{"compound": "SiC2", "space_group": "P-3m1, trigonal", "method": "PET-MAD-S 1.6 (machine-learned potential)", "cell volume per atom [Å³/atom]": 9.0}
{"compound": "Cu2TlTe2 (copper thallium telluride)", "space_group": "I4/mmm, tetragonal", "system": "silver on the copper site, 1 in every 10 substituted", "method": "LDA", "remark": "doubtful: it includes the strain energy of another functional's geometry", "ΔE_sub [eV]": 0.18}
{"compound": "chalcopyrite CuAlSe2", "space_group": "I-42d, tetragonal", "system": "(110) surface plane, d_slab = 4.0 Å", "method": "r2SCAN+D3(BJ)-ATM", "γ_surf [J/m2]": 0.50}
{"compound": "CrNbSe4 (chromium niobium selenide)", "space_group": "P2/m, monoclinic", "system": "two-dimensional structure, layer count 2", "method": "rev-vdW-DF2", "DOS near EF (about ±0.2 eV) [states/eV per atom]": 0.429, "spin polarisation near the Fermi level [%]": 11.06, "maximum local spin moment [μB]": 2.479}
{"compound": "HfZrO4", "space_group": "P21/c", "method": "GGA-PBE", "average nearest-neighbor distance around Hf (CN = 6) [angstrom]": 2.099}
{"compound": "γ-SnF2", "space_group": "P4_12_12, tetragonal", "method": "GGA-PBEsol", "unit-cell edge length a [angstrom]": 5.050, "c-axis lattice parameter [angstrom]": 8.247, "mass per unit volume [g cm⁻³]": 4.950, "average distance from each atom to its closest neighbor [angstrom]": 2.107, "shortest interatomic contact [angstrom]": 2.107, "measured": "SnF2 (monoclinic, C2/c): density 4.85 g/cm³"}
{"compound": "antifluorite Mg2Ge", "method": "WC", "bulk elastic modulus [GPa]": 55, "measured": "bulk modulus 54.6 GPa (Voigt average from measured stiffnesses)"}
{"compound": "ordered MgS0.6Se0.4", "space_group": "R3m, rhombohedral", "system": "(11-20) surface plane, d_slab = 6.2 Å", "method": "PBE+D3(BJ)", "IP [eV]": 5.90}
{"compound": "Ta2O5 (tantalum oxide)", "space_group": "Pmmn, orthorhombic", "system": "(010) surface plane, d_slab = 6.6 Å", "method": "GGA-PBE", "EA [eV]": 3.69, "measured": "Ta2O5 (phase not stated): electron affinity 3.3 eV"}
{"compound": "rhombohedral Sb", "system": "(11-20) surface plane, d_slab = 6.6 Å", "method": "GGA-PBE", "IP [eV]": 4.68}
{"compound": "Fe-Pt-Ni compound Fe2PtNi", "space_group": "Pmmm, orthorhombic", "method": "PET-OMat-S (machine-learned potential)", "cell volume per atom [Å³/atom]": 12.7}
{"compound": "HfPtSi (hafnium platinum silicide)", "space_group": "Pnma, orthorhombic", "system": "silver on the platinum site, 1 in every 8 substituted", "method": "GGA-PBE", "unit-cell edge length a [angstrom]": 6.598, "unit-cell edge length b [angstrom]": 3.917, "c-axis lattice parameter [angstrom]": 7.589, "average distance from the dopant site to its 4 nearest neighbors [angstrom]": 2.557, "change in average atomic volume [%]": 0.715}